Simulation summary

PBEsol+D3(BJ) run on Ga3P2As (space group P6_3mc, no. 186), neutral arsenic vacancy defect, 36-atom simulation cell, with respect to the elemental phases (remark: doubtful: it includes the strain energy of another functional's geometry) finished: E_form = 3.10 eV
r²SCAN run on PtPd2Cu9 (space group P4/mmm, no. 123), neutral platinum vacancy defect, 48-atom simulation cell, with respect to the elemental phases finished: E_form = 1.97 eV